Calculated properties

When the NiAuIn2(10-10) surface in P-3m1 (3.6 Å slab) is calculated with HSE06 hybrid DFT, the electronic DOS in a window of about ±0.2 eV centered on the Fermi energy is 0.454 states/eV per atom.

We ran r2SCAN meta-GGA on the Pd13Sn2(010) surface in P-1 (11.9 Å slab) and found that its electronic DOS in a window of about ±0.2 eV centered on the Fermi energy is 0.992 states/eV per atom.

When a (110) surface slab of W5As4 (roughly 14 Å in thickness, outermost As sites occupied by Sb) is calculated with r2SCAN meta-GGA, the electronic DOS in a window of about ±0.2 eV centered on the Fermi energy is 0.473 states/eV per atom.

When a (11-20) film of ScInAl (about 14 Å thick, with Ga for the outermost Al) is calculated with optB88-vdW, the electronic DOS in a window of about ±0.2 eV centered on the Fermi energy is 0.526 states/eV per atom.

We ran DFT-LDA on the (110) surface of Ti3Mo2Pt in P4/mmm (6.7 Å film) and found that its electronic DOS in a window of about ±0.2 eV centered on the Fermi energy is 1.263 states/eV per atom.

When the LaScPd2Ga2(10-10) surface in P-3m1 (15.4 Å slab) is calculated with HSE03+SOC, the electronic DOS in a window of about ±0.2 eV centered on the Fermi energy is 0.629 states/eV per atom.

We ran HSE06 hybrid DFT on the (100) surface of AuSn in Pnma (13.0 Å film) (remark: doubtful) and found that its electronic DOS in a window of about ±0.2 eV centered on the Fermi energy is 0.327 states/eV per atom.

When the Nb4B2SnS(11-20) surface in P-6m2 (8.2 Å slab) is calculated with MS-B86bl, the electronic DOS in a window of about ±0.2 eV centered on the Fermi energy is 0.581 states/eV per atom.